Simulation summary

YInSSe (R3m); PBEsol; crystallographic density Dx: 5.011 g/cm^3; mean NN distance: 2.837 Å; a-axis lattice constant: 3.988 Å; unit-cell parameter c: 22.72 Å; ⟨d⟩ from the Y site to its 6 NNs: 2.784 Å